Calculated properties

monoclinic V₃BaO₈ in C2/m, (001) in-plane biaxial strain of +2% | BEEF-vdW | spin polarisation near the Fermi level: 90.43 % | largest spin moment on one atom: 0.863 μB
monoclinic VNiO₄ in P2/c, under 6 GPa | PBEsol+DMFT | largest lasting moment of a d shell in the paramagnet: 0.804 μB | largest instantaneous moment of a d shell: 1.399 μB | mass enhancement of the quasiparticles: 2.763
tetragonal Cu₂CaAs₂ in P4/nmm | r²SCAN+rVV10 | reflectance at 589 nm: 33.02 % | refractive index at 589 nm: 3.109 | refractive index at 193 nm: 1.950 | extinction coefficient at 193 nm: 2.020
monoclinic ReVSe₃Te in Pm | PBEsol+DMFT | largest lasting moment of a d shell in the paramagnet: 0.167 μB | largest instantaneous moment of a d shell: 1.799 μB | mass enhancement of the quasiparticles: 1.125